With r²SCAN, we obtain for Mg2LaZn4(100) surface (I4/mmm) (6.9 Å thick layer) a mean nearest-neighbour (NN) spacing of 2.698 Å, an extent of the slab's atomic coordinates along the surface normal of 5.895 Å and a shortest interatomic contact of 2.508 Å.

With DFT-LDA, we obtain for neutral v_Zn in Mg2HgZnTe4 (P3m1) (pure-element reservoirs, 32-atom supercell) (remark: doubtful: it includes the strain energy of another functional's geometry) an E_form of 2.58 eV.